DFT results

an O vacancy with added S near the interface of amorphous Al2O3 on amorphous InGaZn4O7, 0.1 Å into the amorphous Al2O3 from interface 1 by TASK (remark: one site in one model; shallow levels aren't counted; the defect moves or rebonds away from this site; includes a wider rearrangement of the stack; a charge that is stable in HSE06 wasn't tried in r2SCAN; its depth differs with its charge) → stable charge state at the a-InGaZn4O7 VBM 2 e, equilibrium defect charge in the n-type limit, E_F = E_C of amorphous InGaZn4O7 0.00 e